DFT results

KSnAs [P6$_{3}$mc] was studied in r2SCAN (remark: without LO-TO splitting), where its maximum zone-center phonon frequency (no LO-TO splitting) equals 220 cm⁻¹. Gd3AlS6 [Cmc21] was studied in r2SCAN (remark: without LO-TO splitting), where its maximum zone-center phonon frequency (no LO-TO splitting) equals 459 cm⁻¹.